First-principles data

Within PBE, YScAlN3 in C2/m is found to have a minimum interatomic distance of 2.029 Å.